Fe3Co [Immm], (011) surface, ending in Fe over Fe and Co and, on the other side, ending in Fe over Co
functional: DFT-r2SCAN
mean surface energy: 2.74 J/m²
mean tensile surface stress averaged over directions: 2.3 N/m

(001) PdSi$_{2}$ surface [Cmce], top layer 2 Si, then Si and, on the other side, top layer Si, then 2 Pd
functional: DFT-r2SCAN
mean surface energy: 0.97 J/m²
mean tensile surface stress averaged over directions: 0.6 N/m